Calculated properties

Formula  Space group  Case  Theory  Calculated widest band gap in the vicinity of the Fermi level [eV]  Calculated HOMO-LUMO gap [eV]
BrCl₂LiMg  P2₁/m, No. 11  neutral magnesium vacancy (V_Mg), 30-site supercell  DFT-PBEsol  3.101  1.190
pyroxene-type BiGaO₃  -  arsenic-on-gallium substitution (As_Ga), with 12.5% arsenic  PBEsol0  2.774  2.774
Ge₂SiSn  P4̄m2, No. 115  neutral germanium antisite on the silicon site (Ge_Si), 32-site supercell  DFT-HSE06  0.553  0.553
Br₆IK  C2/m, No. 12  -  DFT-HSE06  2.292  2.292